Calculated properties

Ca4Au4Bi3As in Imm2
functional: optB88-vdW
energy of formation: -0.72 eV per atom

CoPdSi in F-43m
functional: DFT-PBEsol
energy of formation: -0.41 eV per atom